DFT results

At the PBEsol level, grain boundary diffusion of N along the Σ5 (310)[001] symmetric tilt grain boundary in fcc Rh (remark: the same calculation in r2SCAN missed its lab check) shows an energy penalty for interstitial occupancy by N relative to its most stable state there of 0.00 eV.